DFT results

[PET-OMAD-S (machine-learned potential)] rhombohedral AuYSTe in No. 166 (remark: without LO-TO splitting): highest zone-center phonon frequency = 284 cm-1
[OFR2] trigonal Lu3Sb2S in No. 164: density of states within about 0.2 eV of the Fermi level = 0.252 states/eV per atom